Benchmark for Gd2Te3 (Pnma)

Density: expt.: 7.7 g/cm³ (orthorhombic, 298 K) | calculated: DFT (r2SCAN) 7.39 g/cm³; DFT (PBEsol) 7.811 g/cm³; r2SCAN+rVV10 7.53 g/cm³